Computed values

Formula & Theory & Remark & Result \\
\hline
amorphous Fe–Co–Ta–B alloy (43 at.% Fe, 34 at.% Co, 8 at.% Ta and 15 at.% B) & DFT-r2SCAN & a learned potential made the glass & harmonic heat capacity (500 K) 0.394 J/(g K); harmonic heat capacity (600 K) 0.400 J/(g K) \\
a-W–Al–N (74 at.% W, 5 at.% Al and 21 at.% N) & DFT-r2SCAN & a learned potential made the glass & harmonic heat capacity (500 K) 0.168 J/(g K); harmonic heat capacity (600 K) 0.171 J/(g K) \\
a-Sn0.54Al0.24Zn0.22Ox & r²SCAN+rVV10 & a learned potential made the glass & harmonic heat capacity (100 K) 0.175 J/(g K); harmonic heat capacity (150 K) 0.266 J/(g K); harmonic heat capacity (200 K) 0.340 J/(g K); harmonic heat capacity (250 K) 0.396 J/(g K); harmonic heat capacity (300 K) 0.439 J/(g K); harmonic heat capacity (400 K) 0.494 J/(g K) \\
amorphous Si73Al27 oxynitride with 21% N & r²SCAN+rVV10 & a learned potential made the glass & harmonic heat capacity (500 K) 0.977 J/(g K); harmonic heat capacity (600 K) 1.04 J/(g K) \\
amorphous Fe–Zr–Si–B alloy (62 at.% Fe, 10 at.% Zr, 20 at.% Si and 8 at.% B) & DFT-r2SCAN & a learned potential made the glass & harmonic heat capacity (100 K) 0.235 J/(g K); harmonic heat capacity (150 K) 0.329 J/(g K); harmonic heat capacity (200 K) 0.384 J/(g K); harmonic heat capacity (250 K) 0.417 J/(g K); harmonic heat capacity (300 K) 0.438 J/(g K); harmonic heat capacity (400 K) 0.462 J/(g K) \\
a-Ge–Sb–Se (5 at.% Ge, 27 at.% Sb and 68 at.% Se) & r²SCAN+rVV10 & a learned potential made the glass & harmonic heat capacity (500 K) 0.272 J/(g K); harmonic heat capacity (600 K) 0.274 J/(g K) \\
a-Si0.75Ca0.25Ox & r²SCAN+rVV10 & a learned potential made the glass & harmonic heat capacity (100 K) 0.278 J/(g K); harmonic heat capacity (150 K) 0.429 J/(g K); harmonic heat capacity (200 K) 0.551 J/(g K); harmonic heat capacity (250 K) 0.651 J/(g K); harmonic heat capacity (300 K) 0.733 J/(g K); harmonic heat capacity (400 K) 0.855 J/(g K) \\
a-Ge–Sb–Se (13 at.% Ge, 7 at.% Sb and 80 at.% Se) & r²SCAN+rVV10 & a learned potential made the glass & harmonic heat capacity (100 K) 0.218 J/(g K); harmonic heat capacity (150 K) 0.257 J/(g K); harmonic heat capacity (200 K) 0.276 J/(g K); harmonic heat capacity (250 K) 0.286 J/(g K); harmonic heat capacity (300 K) 0.292 J/(g K); harmonic heat capacity (400 K) 0.299 J/(g K) \\
a-Ge–Te–Se (42 at.% Ge, 29 at.% Te and 29 at.% Se) & r²SCAN+rVV10 & a learned potential made the glass & harmonic heat capacity (100 K) 0.204 J/(g K); harmonic heat capacity (150 K) 0.237 J/(g K); harmonic heat capacity (200 K) 0.252 J/(g K); harmonic heat capacity (250 K) 0.260 J/(g K); harmonic heat capacity (300 K) 0.265 J/(g K); harmonic heat capacity (400 K) 0.269 J/(g K) \\
a-Ge–Si–As–Se (17 at.% Ge, 15 at.% Si, 8 at.% As and 60 at.% Se) & r²SCAN+rVV10 & a learned potential made the glass & harmonic heat capacity (500 K) 0.345 J/(g K); harmonic heat capacity (600 K) 0.349 J/(g K) \\
amorphous Fe–Co–B alloy (81 at.% Fe, 8 at.% Co and 11 at.% B) & DFT-r2SCAN & a learned potential made the glass & harmonic heat capacity (100 K) 0.236 J/(g K); harmonic heat capacity (150 K) 0.330 J/(g K); harmonic heat capacity (200 K) 0.383 J/(g K); harmonic heat capacity (250 K) 0.415 J/(g K); harmonic heat capacity (300 K) 0.435 J/(g K); harmonic heat capacity (400 K) 0.457 J/(g K) \\
a-Ge–Te–S (16 at.% Ge, 34 at.% Te and 50 at.% S) & r²SCAN+rVV10 & a learned potential made the glass & harmonic heat capacity (500 K) 0.340 J/(g K); harmonic heat capacity (600 K) 0.343 J/(g K) \\
amorphous Al62Hf38 oxide & r²SCAN+rVV10 & a learned potential made the glass & harmonic heat capacity (500 K) 0.516 J/(g K); harmonic heat capacity (600 K) 0.539 J/(g K) \\
a-Sb–Te–S (19 at.% Sb, 47 at.% Te and 34 at.% S) & r²SCAN+rVV10 & a learned potential made the glass & harmonic heat capacity (500 K) 0.261 J/(g K); harmonic heat capacity (600 K) 0.262 J/(g K) \\
a-Ge–Te–Se (31 at.% Ge, 48 at.% Te and 21 at.% Se) & r²SCAN+rVV10 & a learned potential made the glass & harmonic heat capacity (100 K) 0.187 J/(g K); harmonic heat capacity (150 K) 0.215 J/(g K); harmonic heat capacity (200 K) 0.228 J/(g K); harmonic heat capacity (250 K) 0.235 J/(g K); harmonic heat capacity (300 K) 0.239 J/(g K); harmonic heat capacity (400 K) 0.243 J/(g K) \\
amorphous Ni–P alloy (76 at.% Ni and 24 at.% P) & DFT-r2SCAN & a learned potential made the glass & harmonic heat capacity (100 K) 0.241 J/(g K); harmonic heat capacity (150 K) 0.331 J/(g K); harmonic heat capacity (200 K) 0.382 J/(g K); harmonic heat capacity (250 K) 0.412 J/(g K); harmonic heat capacity (300 K) 0.430 J/(g K); harmonic heat capacity (400 K) 0.450 J/(g K) \\